DFT results

BiSb5Te9, sheet / HSE06@PBE / electron affinity: 4.20 eV